Computed values

LaCl₃ surface with (101̄0) orientation, top La atom (originally bonded to 8 Cl) carrying 3 OiPr (the surface has 3 Cl fewer), surface unit cell of 1.96 nm² | r2SCAN+rVV10 | atomic charge of La from Bader analysis: 2.19 e | summed ligand Bader charge: -2.09 e | La atom outward displacement: 0.04 Å | shortest La–surface bond length: 2.92 Å | number of bonds still linking the La atom to the surface: 5
La substituting for Ti in a TiN(001)/monoclinic HfO₂(010)/TiN(001) stack carrying 7.5 extra O atoms per nm², outermost electrode layer at interface 1, site coordinated by 5 N + 1 O, 9.4×10¹³ cm⁻² | PBEsol (remark: one site in one model) | net atomic charge of La from Bader analysis: 1.89 e